{"formula": "BaRuGa6", "sg": "P4/mmm", "xc": "SevenNet-0 (machine-learned potential)", "frequency of the lowest Γ-point optical mode (negative values denote imaginary frequencies) [cm⁻¹]": 46.65}
{"formula": "MnFe₈Co₃Pd₄", "sg": "P4mm", "xc": "MACE-MPA-0 (machine-learned potential)", "bulk elastic modulus [GPa]": 153}
{"formula": "In3Al2BP6", "sg": "P3m1", "case": "at 4.5 GPa", "xc": "OFR2", "cell volume per atom [Å^3/atom]": 20.4}
{"formula": "Ni4InSn2Sb", "sg": "Pmm2", "xc": "r2SCAN+rVV10", "average DOS within approximately ±0.2 eV of the Fermi level [states/eV per atom]": 0.498}
{"formula": "MgSn3", "sg": "Pm-3m", "xc": "LDA (VWN)", "remark": "doubtful", "average DOS within approximately ±0.2 eV of the Fermi level [states/eV per atom]": 0.525, "mean Fermi velocity ⟨vF⟩ [10⁵ m/s]": 7.968}
{"formula": "Ca₄Sn₂S₃O₅", "sg": "Pm", "case": "+1% equibiaxial strain in (001), other strain components zero", "xc": "PBEsol", "electron effective mass [m_0]": 0.31}
{"formula": "BaIn", "sg": "P-1", "xc": "r2SCAN", "average DOS within approximately ±0.4 eV of the Fermi level [states/eV per atom]": 0.677}
{"formula": "MgHg₇O₈", "sg": "Cm", "xc": "PBEsol", "calculated energy gap [eV]": 0.32}
{"formula": "Ba₂CaSb₂", "sg": "P-3m1", "xc": "PET-OMat-S (machine-learned potential)", "C44 [GPa]": 14.48, "νH": 0.364, "isotropic aggregate VP [km/s]": 2.839, "polycrystalline shear wave velocity [km/s]": 1.314, "Debye temperature derived from elastic moduli [K]": 126.9}
{"formula": "Li₃CeSb₂", "sg": "P-3m1", "xc": "r2SCAN", "highest spin moment of any atom [Bohr magnetons]": 1.013, "median optical excitation energy [eV]": 2.879}
{"formula": "Y₂NBi", "sg": "P4/nmm", "case": "sheared by +2.25% between the [100] and [001] axes", "xc": "HSE06", "average DOS within approximately ±0.2 eV of the Fermi level [states/eV per atom]": 0.037}
{"formula": "Sn5Hg2Se3Te4", "sg": "Imm2", "xc": "WC", "average DOS within approximately ±0.4 eV of the Fermi level [states/eV per atom]": 0.338}
{"formula": "CsHgN₃O₆", "sg": "R3", "xc": "PBEsol", "heat of formation [eV/atom]": -0.62}
{"formula": "Zn3CuSe4", "sg": "P-43m", "xc": "PBEsol", "calculated energy gap [eV]": 0.00}
{"formula": "Hg2MnPN4", "sg": "Fmm2", "xc": "PBEsol+DMFT", "largest long-lived d-shell local moment in the paramagnetic state [Bohr magnetons]": 3.902, "instantaneous d-shell moment (maximum over sites) [Bohr magnetons]": 4.012}
{"formula": "C₅H₈NO₃PS", "sg": "P2₁/c", "xc": "r2SCAN+D4", "remark": "doubtful", "electron effective mass [m_0]": 8.18}